Computed values

Task: estimate the r²SCAN result for Sr2PdPtZn [Imm2].
Answer: principal EFG component Vzz at the Pt site -27.4 ×10²¹ V/m² and platinum electric field gradient (EFG) asymmetry parameter 0.99

Task: estimate the r²SCAN result for orthorhombic Sc2AuSe [#63].
Answer: principal EFG component Vzz at the Au site -24.5 ×10²¹ V/m², gold electric field gradient (EFG) asymmetry parameter 0.73, magnitude of CQ(Au) 324 MHz and highest Au NQR frequency 176 MHz

Task: estimate the r2SCAN+rVV10 result for orthorhombic Rb4Au2BiP [#38].
Answer: principal EFG component Vzz at the Au site -51.1 ×10²¹ V/m², gold electric field gradient (EFG) asymmetry parameter 0.05, magnitude of CQ(Au) 675 MHz and highest Au NQR frequency 338 MHz

Task: estimate the r²SCAN result for hexagonal MgPd3Au2 [#189].
Answer: principal EFG component Vzz at the Au site -10.8 ×10²¹ V/m², gold electric field gradient (EFG) asymmetry parameter 0.00, magnitude of CQ(Au) 143 MHz and highest Au NQR frequency 71.4 MHz

Q: What does r2SCAN+rVV10 give for Cs2MgHg2Te4 [C2/m]?
A: The principal EFG component Vzz at the Hg site is -12.2 ×10²¹ V/m², the mercury electric field gradient (EFG) asymmetry parameter is 0.19, the magnitude of CQ(Hg) is 114 MHz and the highest Hg NQR frequency is 57.2 MHz.

Q: What does r²SCAN give for tetragonal RhPt2Cu [#123]?
A: The principal EFG component Vzz at the Pt site is -2.94 ×10²¹ V/m² and the platinum electric field gradient (EFG) asymmetry parameter is 0.84.

Q: What does r²SCAN give for tetragonal HfMn3Pt12 [#123]?
A: The principal EFG component Vzz at the Hf site is -1.98 ×10²¹ V/m², the magnitude of CQ(Hf) is 161 MHz and the highest Hf NQR frequency is 34.6 MHz.

Task: estimate the r²SCAN result for cubic YAu3 [#223].
Answer: principal EFG component Vzz at the Au site -24.6 ×10²¹ V/m², gold electric field gradient (EFG) asymmetry parameter 0.00, magnitude of CQ(Au) 326 MHz and highest Au NQR frequency 163 MHz

Task: estimate the r²SCAN result for BiIr2O6 [P-31m].
Answer: principal EFG component Vzz at the Ir site 6.69 ×10²¹ V/m² and iridium electric field gradient (EFG) asymmetry parameter 0.00

Task: estimate the r2SCAN+rVV10 result for Ba2AuZrS5 [Cmc21].
Answer: principal EFG component Vzz at the Au site -27.4 ×10²¹ V/m², gold electric field gradient (EFG) asymmetry parameter 0.60, magnitude of CQ(Au) 363 MHz and highest Au NQR frequency 192 MHz

Task: estimate the r²SCAN result for monoclinic Ag4Au2In [#12].
Answer: principal EFG component Vzz at the Au site 19.4 ×10²¹ V/m², gold electric field gradient (EFG) asymmetry parameter 0.11, magnitude of CQ(Au) 256 MHz and highest Au NQR frequency 128 MHz

Task: estimate the r2SCAN+rVV10 result for monoclinic LiTl3Np2S6 [#12].
Answer: principal EFG component Vzz at the Li site -0.029 ×10²¹ V/m², lithium electric field gradient (EFG) asymmetry parameter 0.68, magnitude of CQ(Li) 0.028 MHz and highest Li NQR frequency 0.015 MHz

Task: estimate the r²SCAN result for Sr5Zn2In [I4/mcm].
Answer: principal EFG component Vzz at the Zn site 1.82 ×10²¹ V/m², zinc electric field gradient (EFG) asymmetry parameter 0.86, magnitude of CQ(Zn) 5.37 MHz and highest Zn NQR frequency 1.45 MHz

Q: What does r2SCAN+rVV10 give for trigonal Cs3PbHg2Cl9 [#164]?
A: The principal EFG component Vzz at the Pb site is 0.72 ×10²¹ V/m², the principal EFG component Vzz at the Hg site is 0.60 ×10²¹ V/m², the mercury electric field gradient (EFG) asymmetry parameter is 0.00, the magnitude of CQ(Hg) is 5.60 MHz and the highest Hg NQR frequency is 2.80 MHz.

Q: What does r²SCAN give for monoclinic Sr6RhZn2 [#14]?
A: The principal EFG component Vzz at the Rh site is 1.57 ×10²¹ V/m², the rhodium electric field gradient (EFG) asymmetry parameter is 0.14, the principal EFG component Vzz at the Zn site is 2.22 ×10²¹ V/m², the zinc electric field gradient (EFG) asymmetry parameter is 0.86, the magnitude of CQ(Zn) is 6.54 MHz and the highest Zn NQR frequency is 1.77 MHz.

Task: estimate the r²SCAN result for YPtB4 [I4/mmm].
Answer: principal EFG component Vzz at the Pt site 6.42 ×10²¹ V/m² and platinum electric field gradient (EFG) asymmetry parameter 0.19

Task: estimate the r2SCAN+rVV10 result for Tl2AuTaS4 [Fddd].
Answer: principal EFG component Vzz at the Au site -14.1 ×10²¹ V/m², gold electric field gradient (EFG) asymmetry parameter 0.29, magnitude of CQ(Au) 186 MHz and highest Au NQR frequency 94.3 MHz

Task: estimate the r²SCAN result for cubic Ba2Sr6RhIr [#225].
Answer: principal EFG component Vzz at the Ir site 0.00 ×10²¹ V/m²

Task: estimate the r²SCAN result for monoclinic CaYNi [#12].
Answer: principal EFG component Vzz at the Ni site 1.92 ×10²¹ V/m², nickel electric field gradient (EFG) asymmetry parameter 0.05, magnitude of CQ(Ni) 7.54 MHz and highest Ni NQR frequency 3.77 MHz

Q: What does r2SCAN+rVV10 give for La3AuO [Pnma]?
A: The principal EFG component Vzz at the Au site is 18.9 ×10²¹ V/m², the gold electric field gradient (EFG) asymmetry parameter is 0.63, the magnitude of CQ(Au) is 249 MHz and the highest Au NQR frequency is 133 MHz.

Task: estimate the r²SCAN result for AuScSnS3 [Cmcm].
Answer: principal EFG component Vzz at the Au site -41.9 ×10²¹ V/m², gold electric field gradient (EFG) asymmetry parameter 0.03, magnitude of CQ(Au) 555 MHz and highest Au NQR frequency 277 MHz

Task: estimate the r²SCAN result for tetragonal Ca2RhAu3Ga4 [#115].
Answer: principal EFG component Vzz at the Rh site -0.91 ×10²¹ V/m² and rhodium electric field gradient (EFG) asymmetry parameter 0.00

Q: What does r²SCAN give for orthorhombic YPt2In5 [#71]?
A: The principal EFG component Vzz at the Pt site is -7.06 ×10²¹ V/m² and the platinum electric field gradient (EFG) asymmetry parameter is 0.86.

Q: What does r²SCAN give for tetragonal Mn2Ir5SiB2 [#127]?
A: The principal EFG component Vzz at the B site is 0.17 ×10²¹ V/m², the magnitude of CQ(B) is 0.170 MHz and the highest B NQR frequency is 0.093 MHz.